First-principles data

C3N2Zr8 (C2/m), neutral nitrogen-site vacancy (VN), N-rich | r2SCAN | E_form 4.63 eV
FeLi3NiO8Sc3 (C2), neutral nickel-site vacancy (VNi), Ni-rich | r²SCAN+U | E_form 0.47 eV
S3Sr5Te2 (R-3m), neutral sulfur-site vacancy (VS), S-rich | r²SCAN+rVV10 | E_form 5.38 eV
B13C3N12 (P-3m1), neutral nitrogen-site vacancy (VN), N-rich | r2SCAN | E_form 6.43 eV